Computed values

- reaction RuCl2(CO)3(g) + 1/2 N2H4(g) → Ru(s) + 3 CO(g) + 1/2 N2(g) + 2 HCl(g): ωB97M(2) with measured sublimation enthalpies (remark: the same calculation in ωB97M-V missed its lab check) Δ<sub>r</sub>H(298 K) 0.82 eV